[rev-vdW-DF2 on r2SCAN+rVV10 geometries] Si28B6P4O75 model of BPSG with three B and two P for every 14 Si, reaction B-O + HBr → B-Br + H-O of one molecule with one B-O bond, at one 1.35 Å bond picked as typical, with the attacked B bonded to 3 O, and the leaving O to 1 B and 1 Si at an angle of 142° to the bond (remark: the same calculation in r2SCAN+rVV10 missed its lab check on reaction energies; the glass is a bond-switching model): E(product) − E(empty glass) − E(free molecule) = 0.80 eV
[r2SCAN+rVV10//rev-vdW-DF2] adsorbed Mo(CO)6 splitting into adsorbed Mo(CO)5 and CO on tetragonal MoSi2(110) with Mo/Si termination (remark: this method puts whole depositions too far uphill; a pose with a barely broken bond is lower): reaction energy with each species adsorbed separately = -2.63 eV